Compound	System	Method	Remark	Result
pristine molybdenum (110) substrate	C atom (bonded to H and 2 C, and to 2 Mo of the surface; one of 2 alike) of intact adsorbed (benzene)(1,3-cyclohexadiene)ruthenium, coverage 0.89 per nm²	r2SCAN+rVV10	partly dissociated, with a bond stretched by over 18%	internuclear distance of the carbon-hydrogen bond 1.15 Å; length of the shortest carbon–carbon bond 1.49 Å; C-C bond length (max) 1.53 Å; closest C–Mo contact distance to the surface 2.32 Å; C-Mo bond length to surface (max) 2.55 Å; height along the surface normal, measured from the adsorbate-free slab's topmost heavy atom 2.1 Å
hydroxylated (111) surface of bixbyite-type In2O3 with a bridging OH coverage of 3.4 nm⁻²	C atom (in C5HF6O2; bonded to H and 2 C) of reacted hexafluoroacetylacetone (enol) (split into C5HF6O2 (on In) and H (on O)), coverage 0.56 per nm²	r2SCAN+rVV10	other products may be lower	internuclear distance of the carbon-hydrogen bond 1.08 Å; length of the shortest carbon–carbon bond 1.39 Å; C-C bond length (max) 1.40 Å; height along the surface normal, measured from the adsorbate-free slab's topmost heavy atom 1.7 Å
hydroxylated anatase TiO2(001) surface (4.7 terminal OH/nm²)	C atom (bonded to 3 H and C) of intact adsorbed HexSH, coverage 0.78 per nm²	r2SCAN+rVV10	the real surface's full reconstruction is left out	internuclear distance of the carbon-hydrogen bond 1.09 Å; bonded C–C distance 1.52 Å; height along the surface normal, measured from the adsorbate-free slab's topmost heavy atom 2.2 Å
pristine copper (111) substrate	C atom (bonded to 3 H and N; one of 3 alike) of intact adsorbed AlH3(NMe3), coverage 1.14 per nm²	r2SCAN+rVV10	at best metastable, as a reacted form is lower	internuclear distance of the carbon-hydrogen bond 1.09 Å; internuclear distance of the carbon-nitrogen bond 1.48 Å; height along the surface normal, measured from the adsorbate-free slab's topmost heavy atom 4.4 Å
pristine platinum (111) substrate	C atom (in CH2O; bonded to 2 H and O, and to Pt of the surface) of the adsorbed product of the step OMe* → H2C=O* + H* (earlier: OMe is adsorbed alone), coverage 0.94 per nm²	r2SCAN+rVV10	the program warned about the relaxation's electronic state; the product may have lower forms	internuclear distance of the carbon-hydrogen bond 1.09 Å; internuclear distance of the carbon-oxygen bond 1.38 Å; distance from adsorbate C to the bonded surface Pt atom 2.06 Å; height along the surface normal, measured from the adsorbate-free slab's topmost heavy atom 1.9 Å
aminated monoclinic HfO2(001) slab with 3.8 NH2 and 3.8 OH per nm², both in bridge sites	C atom (bonded to 3 H and C) of intact adsorbed EtOH, coverage 0.95 per nm²	r2SCAN+rVV10	the surface is metastable, as it has a lower form	internuclear distance of the carbon-hydrogen bond 1.09 Å; bonded C–C distance 1.51 Å; height along the surface normal, measured from the adsorbate-free slab's topmost heavy atom 3.0 Å
pristine palladium (111) substrate	C atom (in C2H5; bonded to 2 H and C, and to Pd of the surface) of the adsorbed product of the step ZnEt2 → ZnEt* + Et*, coverage 0.95 per nm²	r2SCAN+rVV10	the product may have lower forms	internuclear distance of the carbon-hydrogen bond 1.09 Å; bonded C–C distance 1.51 Å; distance from adsorbate C to the bonded surface Pd atom 2.04 Å; height along the surface normal, measured from the adsorbate-free slab's topmost heavy atom 2.2 Å
a-Ta2O5 with OH coverage of 4.7 nm⁻²	C atom (in C3H7AlO; bonded to 3 H and C; 1.6 Å above the adsorbate-free surface's top heavy atom) of the adsorbed product of the step O-H* + O-AlMe(OiPr)* → (O)2Al(OiPr)* + CH4 (earlier: AlMe2(OiPr) monomer binds at O-H and loses Me as CH4), coverage 0.79 per nm²	r2SCAN+rVV10	one small patch, and a learned potential made the glass; the surface is metastable, as it has a lower form; the product may have lower forms	internuclear distance of the carbon-hydrogen bond 1.09 Å; bonded C–C distance 1.52 Å
pristine cobalt (0001) substrate	C atom (bonded to H and 2 C, and to 2 Co of the surface; one of 2 alike) of intact adsorbed thiophene, coverage 1.19 per nm²	r2SCAN+rVV10	at best metastable, as a reacted form is lower	internuclear distance of the carbon-hydrogen bond 1.09 Å; length of the shortest carbon–carbon bond 1.44 Å; C-C bond length (max) 1.46 Å; closest C–Co contact distance to the surface 2.18 Å; C-Co bond length to surface (max) 2.39 Å; height along the surface normal, measured from the adsorbate-free slab's topmost heavy atom 2.0 Å
bare (100) face of diamond, reconstructed 2×1 with symmetric dimers	C atom (bonded to 3 H and C; C-C 1.49 Å) of intact adsorbed acetylacetone (enol), coverage 0.99 per nm²	r2SCAN+rVV10	at best metastable, as a reacted form is lower	internuclear distance of the carbon-hydrogen bond 1.09 Å; height along the surface normal, measured from the adsorbate-free slab's topmost heavy atom 2.5 Å
pristine tungsten (110) substrate	C atom (bonded to 3 H and S) of intact adsorbed MeSO3H, coverage 0.88 per nm²	r2SCAN+rVV10	at best metastable, as a reacted form is lower	internuclear distance of the carbon-hydrogen bond 1.09 Å; internuclear distance of the carbon-sulfur bond 1.76 Å; height along the surface normal, measured from the adsorbate-free slab's topmost heavy atom 3.8 Å